Compound; Space group; System; Method; Remark; Result
Sc3IrGa2Al3; -; (10-10) surface slab, ca. 12 Å thick, in the ordered crystal's own setting; DFT (PBEsol); -; N(E) within ~0.2 eV of E_F 0.672 states/eV per atom
Pd4Ni2Ge2Si(010) surface; Amm2; 16.3 Å thick; N12; -; N(E) within ~0.2 eV of E_F 0.324 states/eV per atom
TaNiGa(10-10) surface; P-62m; 5.4 Å thick; r²SCAN+rVV10; -; N(E) within ~0.2 eV of E_F 0.936 states/eV per atom
TaNb6Mo2(100) surface; C2/m; 14.6 Å thick; r²SCAN+SOC; -; N(E) within ~0.2 eV of E_F 1.006 states/eV per atom
Nb3Rh; Fm-3m; -; optB88-vdW; -; "N(E) within ~0.2 eV of E_F 0.682 states/eV per atom; Fermi-surface average of v_F 3.704 10⁵ m/s"
Nb4AlSiC2(11-20) surface; P-6m2; 6.3 Å thick; HISS; -; N(E) within ~0.2 eV of E_F 0.336 states/eV per atom
Rh8Al(110) surface; I4/mmm; 22.7 Å thick; r2SCAN meta-GGA; -; N(E) within ~0.2 eV of E_F 1.427 states/eV per atom
MoIr; -; (110) surface slab, film thickness ~10 Å, {100}-oriented with respect to the parent cubic axes, Rh in place of the outermost Ir; DFT (PBEsol); -; N(E) within ~0.2 eV of E_F 1.000 states/eV per atom
VMoSi; -; (10-10) film, about 12 Å thick (on the ordered crystal's own axes), with Nb for the outermost V; r2SCAN meta-GGA; -; N(E) within ~0.2 eV of E_F 0.690 states/eV per atom
Ni2InSn2(100) surface; Pmmn; 8.8 Å thick; DFT (PBEsol); -; N(E) within ~0.2 eV of E_F 0.456 states/eV per atom
Nb2Mo2S3Se5; Cm; sheet, 2 layers; DFT-LDA; -; N(E) within ~0.2 eV of E_F 0.380 states/eV per atom
Rb2LaOsO6; Fm-3m; (110) surface, 12.1 Å film; DFT (PBEsol); -; N(E) within ~0.2 eV of E_F 0.497 states/eV per atom
SrMg2InGe(100) surface; I4mm; 6.8 Å thick; DFT (PBEsol); -; N(E) within ~0.2 eV of E_F 0.452 states/eV per atom
SrCaAg(110) surface; C2/m; 8.1 Å thick; HSE06 hybrid DFT; -; N(E) within ~0.2 eV of E_F 0.616 states/eV per atom
Pt2AgTe3(0001) surface; P-3m1; 15.5 Å thick; DFT (PBEsol); -; N(E) within ~0.2 eV of E_F 0.217 states/eV per atom
PtAuAg2(11-20) surface; P-6m2; 5.6 Å thick; r2SCAN meta-GGA; -; N(E) within ~0.2 eV of E_F 0.476 states/eV per atom
Mg2BiN(11-20) surface; R-3m; 9.9 Å thick; r2SCAN meta-GGA; -; N(E) within ~0.2 eV of E_F 0.340 states/eV per atom
MgYAl4(10-10) surface; P-3m1; 4.8 Å thick; r²SCAN+rVV10+SOC; doubtful; N(E) within ~0.2 eV of E_F 0.494 states/eV per atom
Y3Cu2Al(110) surface; P4/mmm; 7.3 Å thick; r2SCAN meta-GGA; -; N(E) within ~0.2 eV of E_F 0.886 states/eV per atom
Sc5RhGa4(101) surface; P4/mmm; 12.9 Å thick; WC; doubtful; N(E) within ~0.2 eV of E_F 0.573 states/eV per atom
ScNiSn; P-62m; -; r2SCAN meta-GGA; -; N(E) within ~0.2 eV of E_F 0.337 states/eV per atom
Pd5Ag; Cmmm; -; r2SCAN meta-GGA; -; N(E) within ~0.2 eV of E_F 1.362 states/eV per atom
Ca3CuN2O(110) surface; P4/mmm; 9.8 Å thick; BEEF-vdW; -; N(E) within ~0.2 eV of E_F 0.615 states/eV per atom
CoAgCu4(110) surface; P4mm; 3.7 Å thick; r2SCAN meta-GGA; -; "N(E) within ~0.2 eV of E_F 0.424 states/eV per atom; maximum site-projected spin moment 2.072 μ_B"